First-principles data

crystal & space group & system & theory & result & measured \\
\hline
orthorhombic potassium tetrafluoroberyllate & Pnma, no. 62 & - & HSE & calculated lowest direct bandgap 9.45 eV & - \\
C15 MgZn2 & Fd-3m, no. 227 & (211) face & r²SCAN & surface energy 1.00 J/m^2 & - \\
monoclinic Cs2Gd4Cu4S9 (cesium gadolinium copper sulfide) & C2/m, no. 12 & - & r²SCAN & crystal density 5.45 g/cm³; formation energy with respect to competing phases 6 meV/atom; cohesion energy 4.75 eV/atom & - \\
Mn4Ta2O9 & P-3c1 & - & r²SCAN+U & crystal density 6.84 g/cm³; formation energy with respect to competing phases -21 meV/atom & density 6.81 g/cm³ (hexagonal, Mn4Nb2O9 type, X-ray density) \\
Ba2HfO4 & I4/mmm & - & G₀W₀@r²SCAN (with r²SCAN's spin-orbit coupling added) & calculated energy difference between the lowest direct and fundamental quasiparticle gaps (G₀W₀ including spin–orbit coupling) 0.15 eV & - \\
cubic antiperovskite Mg3SbN & - & (110) face & r²SCAN+rVV10 & surface energy 1.24 J/m^2 & - \\
triclinic AgZn3GaS5 (silver zinc gallium sulfide) & P1, no. 1 & - & Boltzmann equation in r²SCAN & fraction of the phonon thermal conductivity carried by interband tunneling at room temperature (r2SCAN BTE) 3.69 %; κL,max/κL,min at room temperature (r2SCAN, BTE) 1.38; κ_lat along the lowest-conductivity axis (T = 300 K, BTE, r²SCAN) 4.04 W/mK; ⟨Γ/ω⟩ (phonon BTE, r2SCAN, 300 K) 1.87 %; Tr(κL)/3 (r2SCAN, T = 300 K) 4.68 W/mK & - \\
tetragonal MgMnTe2 (magnesium manganese telluride) & I-42d, no. 122 & temperature: 300 & Boltzmann equation in r²SCAN & ⟨Γ/ω⟩ (phonon BTE, r2SCAN, 300 K) 0.98 %; fraction of the phonon thermal conductivity carried by interband tunneling at room temperature (r2SCAN BTE) 1.59 % & - \\